| Compound | System | Functional | Remark | Shortest distance from the molecule's H to the surface's O [Å] | Height of the precursor's Ru above the undisturbed layer's top heavy atom [Å] | Net Bader charge of the adsorbed molecule [e] |
|---|---|---|---|---|---|---|
| amorphous SiO2 with 4.1 OH per nm² | bis(ethylcyclopentadienyl)ruthenium adsorbed on a full inhibitor layer of 1,2,4-triazole (bound by triazole + OH* → C2H2N3* + H2O; 3.4 per nm²), less one molecule per cell,, 1.45 nm² cell | r²SCAN+rVV10 | one patch of a glass that a learned potential made; the slab has a lower form | 2.33 | 1.0 | 0.02 |